[r²SCAN+rVV10] polar orthorhombic (Pca21) ZrO2 with Ba on 6.25% of the cation sites and compensating vacancies on 3.12% of the O sites, (111) film at -2% biaxial strain, one quasi-random Zr30Ba2O62 cell: average Bader charge of Ba = 1.53 e, average Bader charge of Zr = 2.67 e, average Bader charge of O = -1.34 e
[r²SCAN+rVV10] barium-doped HfO2 in the polar Pca2_1 phase, Ba on 3.12% of cation sites with compensating V_O on 1.56% of O sites, (001) film, equibiaxial strain -3%, one SQS realization, cell contents Hf31BaO63: average Bader charge of Ba = 1.51 e, average Bader charge of Hf = 2.71 e, average Bader charge of O = -1.36 e
[r²SCAN+rVV10] polar orthorhombic (Pca21) Hf0.5Zr0.5O2 with Ba on 3.12% of the cation sites and compensating vacancies on 1.56% of the O sites, (001) film at +3% biaxial strain, one quasi-random Zr16Hf15BaO63 cell: average Bader charge of Ba = 1.54 e, average Bader charge of Hf = 2.73 e, average Bader charge of Zr = 2.69 e, average Bader charge of O = -1.36 e
[r²SCAN+rVV10] Ba:ZrO2 in the antipolar Pbca phase, 3.12 cation% Ba, with compensating V_O on 1.56% of O sites, ε_xx = ε_yy = -2% referred to the polar phase's (111) plane, this phase's own lowest-energy orientation, one SQS realization, Zr31BaO63: average Bader charge of Ba = 1.53 e, average Bader charge of Zr = 2.68 e, average Bader charge of O = -1.34 e
[r²SCAN+rVV10] barium-doped ZrO2 in the polar Pca2_1 phase, Ba on 3.12% of cation sites with compensating V_O on 1.56% of O sites, zero stress, one Zr31BaO63 special quasirandom structure (SQS): average Bader charge of Ba = 1.53 e, average Bader charge of Zr = 2.68 e, average Bader charge of O = -1.34 e
[r²SCAN+rVV10] barium-doped Hf0.5Zr0.5O2 in the polar Pca2_1 phase, Ba on 6.25% of cation sites with compensating V_O on 3.12% of O sites, zero stress, one Hf15Zr15Ba2O62 special quasirandom structure (SQS): average Bader charge of Ba = 1.53 e, average Bader charge of Hf = 2.72 e, average Bader charge of Zr = 2.68 e, average Bader charge of O = -1.35 e